Simulation summary

With rev-vdW-DF2, we obtain for MoCp(CO)2(NO) adsorbed on Mo(321) precovered with 6.6 CO per nm² (in-plane cell area 1.67 nm²) a shortest bond from adsorbate Mo to surface Mo of 2.87 Å, a shortest bond from adsorbate C to surface Mo of 2.16 Å, a shortest bond from adsorbate O to surface Mo of 2.01 Å, a shortest bond from adsorbate N to surface Mo of 2.10 Å, a longest Mo-C bond length within the adsorbate of 2.38 Å and a longest C-C bond length within the adsorbate of 1.43 Å.
Calculations on the reaction N-Ta(NH2)(NMe2)3* + NH3 → N-Ta(NH2)2(NMe2)2* + HNMe2 (co-reactant's ligand exchange; following N-H* + Ta(NMe2)5 → N-Ta(NMe2)4* + HNMe2 and then N-Ta(NMe2)4* + NH3 → N-Ta(NH2)(NMe2)3* + HNMe2; the grafted Ta is bonded to one NH of the surface) on (0001)-oriented beta-Si3N4 with surface concentrations of 6.0 NH2/nm2 and 6.0 NH/nm2 (in-plane supercell area of 1.50 nm²) with transition-state theory on HSE06-D3(BJ)//r2SCAN+rVV10 with a ωB97M-V cluster correction (remark: r2SCAN+rVV10 missed its lab check on barriers) yield a log10 of the rate constant of crossing the barrier in s⁻¹ (from the adsorbed state, 300 °C) of 6.0 and a log10 of the rate constant of crossing the barrier in s⁻¹ (from the adsorbed state, 400 °C) of 7.1.